Computed values

According to r2SCAN+D3, amorphous As40Te38.4Se21.6 (remark: a learned potential made the glass) has an E_form of 0.0669 eV atom⁻¹.

According to r2SCAN+rVV10, amorphous Zr47Hf31Si16Ti6 oxide (remark: a learned potential made the glass) has a dens. of 5.974 g/cc, an elastic modulus (E) of 120 GPa, an average coordination number of the cations of 5.96, an average distance between bonded atoms of 2.055 angstrom and an E_form of -3.52 eV atom⁻¹.

At the r2SCAN with HSE06's shift level, Si16Sb20Se64 glass (remark: a learned potential made the glass; this method failed a lab check: Tauc gap, between like materials) shows a computed Tauc band gap of 1.80 eV.

At the r2SCAN+rVV10 level, Ge26Sb38S36 glass (remark: a learned potential made the glass) shows a dens. of 4.670 g/cc, an elastic modulus (E) of 33.5 GPa, a mean coordination of 2.95, an average distance between bonded atoms of 2.556 angstrom and an E_form of -0.0701 eV atom⁻¹.

At the r2SCAN with HSE06's shift level, amorphous Ta–Si–Al–O (17 at.% Ta, 11.7 at.% Si, 2.2 at.% Al and 69.1 at.% O) (remark: a learned potential made the glass) shows a computed Tauc band gap of 5.05 eV and a refractive index at 633 nm of 1.808.

According to r²SCAN, amorphous Ti56Nb36Ge8 oxide (remark: a learned potential made the glass) has an ε(0) of 26.7.

According to r2SCAN+rVV10, B41N19H40 glass (at.%, mass density 2.139 g cm⁻³) (remark: a learned potential made the glass) has an elastic modulus (E) of 233 GPa, a mean coordination of 4.61, an average distance between bonded atoms of 1.653 angstrom, an E_form of -0.306 eV atom⁻¹ and a pressure P of 13 GPa.

According to r2SCAN with HSE06's shift, As31Te29Se40 glass (remark: a learned potential made the glass; this method failed a lab check: Tauc gap, between like materials) has a computed Tauc band gap of 1.07 eV.

According to r²SCAN, (SnO2)0.78(In2O3)0.22 glass (remark: a learned potential made the glass) has an ε(0) of 14.8.

According to r2SCAN+rVV10, (ZrO2)0.75(La2O3)0.25 glass (remark: a learned potential made the glass) has a dens. of 5.763 g/cc, an elastic modulus (E) of 106 GPa, an average coordination number of the cations of 6.49, an average distance between bonded atoms of 2.283 angstrom and an E_form of -3.71 eV atom⁻¹.

According to r2SCAN with HSE06's shift, Si49Te51 glass (remark: a learned potential made the glass; this method failed a lab check: Tauc gap, between like materials) has a computed Tauc band gap of 1.11 eV.

According to r2SCAN+rVV10, (ZnO)0.588(Ga2O3)0.13(SiO2)0.147(SnO2)0.136 glass (remark: a learned potential made the glass) has a dens. of 5.225 g/cc, an elastic modulus (E) of 101 GPa, an average coordination number of the cations of 4.53, an average distance between bonded atoms of 1.943 angstrom and an E_form of -1.92 eV atom⁻¹.

At the r2SCAN with HSE06's shift level, amorphous Ga30Ge14As6Te50 (remark: a learned potential made the glass; this method failed a lab check: Tauc gap, between like materials) shows a computed Tauc band gap of 0.828 eV.

At the r²SCAN level, (TiO2)0.442(Nb2O5)0.061(Bi2O3)0.044(TeO2)0.453 glass (remark: a learned potential made the glass) shows an ε(0) of 25.7.

At the r2SCAN with HSE06's shift level, (HfO2)0.647(La2O3)0.098(SiO2)0.197(Y2O3)0.058 glass (remark: a learned potential made the glass) shows a computed Tauc band gap of 5.75 eV and a refractive index at 633 nm of 1.975.

At the r²SCAN level, amorphous Al63Zr37 oxynitride with 49% N (remark: a learned potential made the glass) shows an ε(0) of 16.0.

According to r2SCAN with HSE06's shift, (SiO2)0.9(GeO2)0.1 glass (remark: a learned potential made the glass) has a computed Tauc band gap of 6.73 eV and a refractive index at 633 nm of 1.463.

According to r²SCAN, (Al2O3)0.754(MgO)0.246 glass (remark: a learned potential made the glass) has an ε(0) of 8.51.

According to r²SCAN, (Ta2O5)0.755(Y2O3)0.132(ZrO2)0.113 glass (remark: a learned potential made the glass) has an ε(0) of 17.2.

According to r2SCAN with HSE06's shift, Ge49Te24S27 glass (remark: a learned potential made the glass; this method failed a lab check: Tauc gap, between like materials) has a computed Tauc band gap of 0.644 eV.

At the HSE level, Ga11Ge8Te81 glass (remark: a learned potential made the glass) shows a computed gap without tail states of 1.20 eV.

At the r²SCAN level, As17P8Se75 glass (remark: a learned potential made the glass) shows an ε(0) of 11.3.

At the r2SCAN+rVV10 level, Si53N31H16 glass (at.%, mass density 2.322 g cm⁻³) (remark: a learned potential made the glass) shows an elastic modulus (E) of 122 GPa, a mean coordination of 3.62, an average distance between bonded atoms of 1.975 angstrom, an E_form of -0.453 eV atom⁻¹ and a pressure P of -2.1 GPa.

At the r2SCAN with HSE06's shift level, (Al2O3)0.399(TiO2)0.517(WO3)0.084 glass (remark: a learned potential made the glass) shows a computed Tauc band gap of 4.16 eV and a refractive index at 633 nm of 1.994.

At the r²SCAN level, Al0.7Si0.14Hf0.09La0.07O1.256N0.239 glass (remark: a learned potential made the glass) shows an ε(0) of 10.6.

According to r²SCAN, amorphous In–Ge–W–Ga–O (18.4 at.% In, 9.5 at.% Ge, 4.6 at.% W, 2.8 at.% Ga and 64.7 at.% O) (remark: a learned potential made the glass) has an ε(0) of 12.3.

At the r2SCAN with HSE06's shift level, Ge19Te46Se35 glass (remark: a learned potential made the glass) shows a refractive index at 1550 nm of 3.370.

At the r²SCAN level, (SiO2)0.817(B2O3)0.183 glass (remark: a learned potential made the glass) shows an ε(0) of 3.66.

At the r²SCAN level, Ge12Sb26Se25S37 glass (remark: a learned potential made the glass) shows an ε(0) of 14.3.

According to r²SCAN, (ZrO2)0.876(La2O3)0.124 glass (remark: a learned potential made the glass) has an ε(0) of 24.8.

At the r2SCAN+rVV10 level, (HfO2)0.824(La2O3)0.094(Al2O3)0.082 glass (remark: a learned potential made the glass) shows a dens. of 8.157 g/cc, an elastic modulus (E) of 126 GPa, an average coordination number of the cations of 6.23, an average distance between bonded atoms of 2.148 angstrom and an E_form of -3.68 eV atom⁻¹.

According to r2SCAN with HSE06's shift, Ge44As21Te35 glass (remark: a learned potential made the glass) has a refractive index at 1550 nm of 4.755.